DFT results

SnLi2Se2Cl2 (space group P-3m1) / r2SCAN meta-GGA / average volume per atom: 23.6 Å³/atom
CdSiTe3 (space group P-31m), spin-orbit: if heavy / Eliashberg theory (on r2SCAN's linear response, with PBEsol's spin-orbit correction) / isotropic Migdal–Eliashberg critical temperature: 0.5 K / superconducting transition temperature from anisotropic Eliashberg theory in r2SCAN, including any correction for spin-orbit coupling: 0.6 K / λ: 0.52 / logarithmic average phonon frequency ω_log in r2SCAN, including any spin-orbit correction: 6.3 meV / Sommerfeld coefficient γ (r2SCAN, SOC-corrected where applicable): 11.32 mJ/(mol K²) / London magnetic penetration depth of the defect-free crystal (r2SCAN plus any SOC correction): 121 nm
CuNdCsTe3 (space group Cmcm) / r2SCAN meta-GGA / photon-energy span of the hyperbolic band: 0.60 eV
KHg2AlTe4 (space group P3121), (01-12) surface / r2SCAN meta-GGA / E_surf: 0.21 J m-2
Ca3GeSe4 (space group P4/mmm) / r2SCAN+rVV10 / average volume per atom: 24.9 Å³/atom
Ru3LaB2 (space group P6/mmm) / revTPSS / density: 9.60 g/cc / total density of states (TDOS) at E_F: 0.62 per eV per atom
ThOsSb3 (space group Pbcm), gap: HSE06 / Meep, on r2SCAN / best focus (BF) difference between two pitches on the photomask: 8.1 nm / contrast of the reticle's dense line/space pattern: 92.9 %
GaZn2BiAg2Te2O12 (space group I41/acd) / r2SCAN meta-GGA / magnetization M: 0.00 Bohr magnetons per atom